Computed values

[r2SCAN-D4//ωB97X-D3(BJ)] the gas-phase dissociative ionization e⁻ + IrI4 → IrI3 + I⁺ + 2 e⁻ (remark: not checked against measurements; includes a large, rough spin-orbit shift; a ground state's spin is unsure): thermochemical reaction threshold ΔE(0 K) = 12.59 eV
[RPBE] single W adatom on Ir(111) with both in-plane lattice constants reduced by 3% (remark: the same calculation in r2SCAN+rVV10 missed its lab check on metal adatoms): E_ads (vs. isolated atom, negative = bound) = -5.678 eV